Calculated properties

CuTeSCl [P2_1/c]; r2SCAN+rVV10; theoretical density: 4.49 g/cm3; E_compound − E_competing phases: 7 meV atom⁻¹; cohesive energy (E_coh): 3.15 eV atom⁻¹
Lu2IrAu [P4/mmm]; r2SCAN+rVV10; theoretical density: 15.53 g/cm3; cohesive energy (E_coh): 6.11 eV atom⁻¹; N(EF): 0.577 per eV per atom
LiLaAsH [P-6m2]; DFT (r2SCAN); theoretical density: 5.47 g/cm3; cohesive energy (E_coh): 3.89 eV atom⁻¹
RuPtIn2Sn2 [R-3m]; DFT (r2SCAN); theoretical density: 9.80 g/cm3; E_compound − E_competing phases: 73 meV atom⁻¹; cohesive energy (E_coh): 4.19 eV atom⁻¹; N(EF): 0.58 per eV per atom
Zr6CoSb2 [P-62m]; DFT (r2SCAN); theoretical density: 7.38 g/cm3; E_compound − E_competing phases: -34 meV atom⁻¹; cohesive energy (E_coh): 5.49 eV atom⁻¹; N(EF): 0.66 per eV per atom
TiNF [P2_1/c]; optB86b-vdW; theoretical density: 4.35 g/cm3; E_compound − E_competing phases: 51 meV atom⁻¹
Ho2RhCu2 [P4/mbm]; DFT (r2SCAN); theoretical density: 10.06 g/cm3; E_compound − E_competing phases: 178 meV atom⁻¹; N(EF): 0.63 per eV per atom
LaReRuSi2 [I-4m2]; DFT (r2SCAN); theoretical density: 8.79 g/cm3; E_compound − E_competing phases: 93 meV atom⁻¹; cohesive energy (E_coh): 6.09 eV atom⁻¹; N(EF): 0.58 per eV per atom
K2PbGeH6 [Pm]; r2SCAN+rVV10; theoretical density: 3.42 g/cm3; E_compound − E_competing phases: 49 meV atom⁻¹; cohesive energy (E_coh): 2.42 eV atom⁻¹
HgSb2S4 [C2/m]; r2SCAN+D4; theoretical density: 4.76 g/cm3; E_compound − E_competing phases: 39 meV atom⁻¹
Li2BeH4 [Fd-3m]; r2SCAN+D3; theoretical density: 0.90 g/cm3; E_compound − E_competing phases: 72 meV atom⁻¹
NbGe2 [Fddd]; DFT (r2SCAN); theoretical density: 8.08 g/cm3; cohesive energy (E_coh): 5.02 eV atom⁻¹; N(EF): 0.337 per eV per atom; vs experiment: NbGe2 (CrSi2 type, P6222): density = 8.2 g/cm³ (x-ray density)
Na4Ti3OsO12 [Pc]; DFT (r2SCAN); theoretical density: 4.68 g/cm3; E_compound − E_competing phases: 37 meV atom⁻¹; cohesive energy (E_coh): 5.37 eV atom⁻¹
MnSn2F6 [Ccc2]; DFT (r2SCAN); theoretical density: 4.89 g/cm3; E_compound − E_competing phases: 31 meV atom⁻¹; cohesive energy (E_coh): 4.20 eV atom⁻¹
Cs2AgGaF6 [Fm-3m]; DFT (r2SCAN); theoretical density: 5.45 g/cm3; E_compound − E_competing phases: -26 meV atom⁻¹; cohesive energy (E_coh): 3.93 eV atom⁻¹
KNaHg2Bi2 [P-4m2]; DFT (r2SCAN); theoretical density: 7.78 g/cm3; cohesive energy (E_coh): 1.50 eV atom⁻¹; N(EF): 0.139 per eV per atom
NaNbSe2 [P6_3/mmc]; r2SCAN+rVV10; theoretical density: 5.64 g/cm3; E_compound − E_competing phases: -41 meV atom⁻¹; cohesive energy (E_coh): 4.53 eV atom⁻¹
LuYTe3 [R-3]; r2SCAN+rVV10; theoretical density: 6.27 g/cm3; E_compound − E_competing phases: 47 meV atom⁻¹; cohesive energy (E_coh): 4.86 eV atom⁻¹
La2NiGa10 [I4/mmm]; DFT (r2SCAN); theoretical density: 6.98 g/cm3; E_compound − E_competing phases: -10 meV atom⁻¹; cohesive energy (E_coh): 3.69 eV atom⁻¹; N(EF): 0.23 per eV per atom
BiBr [P6_3/mmc]; r2SCAN+rVV10; theoretical density: 4.54 g/cm3; E_compound − E_competing phases: 280 meV atom⁻¹; cohesive energy (E_coh): 2.28 eV atom⁻¹; N(EF): 0.00 per eV per atom
CuAuH2S2 [P2/c]; r2SCAN+D4; theoretical density: 5.70 g/cm3
AgSbO3 [Fd-3m]; DFT (r2SCAN); theoretical density: 6.78 g/cm3; E_compound − E_competing phases: -54 meV atom⁻¹; cohesive energy (E_coh): 3.94 eV atom⁻¹
PrTeBr [P4/nmm]; r2SCAN+rVV10; theoretical density: 6.45 g/cm3; E_compound − E_competing phases: 40 meV atom⁻¹
tetragonal scheelite BiVO4 [I4_1/a]; r2SCAN+D3; theoretical density: 7.13 g/cm3; E_compound − E_competing phases: -73 meV atom⁻¹; vs experiment: BiVO4 (pucherite, Pbcn): density = 6.63 g/cm³ (calculated from unit cell, X-ray)